- ordered Mg0.5Zn0.5Te0.5Se0.5 in P3m1, No. 156, H interstitial defect: the study of a defect (r²SCAN, against HSE06's band edges) mid-gap defect formation energy in the most favourable chemical-potential limit 1.50 eV
- O13 P2 Si4 in P1, No. 1: r²SCAN+rVV10 cell volume per atom 14.2 Å³ per atom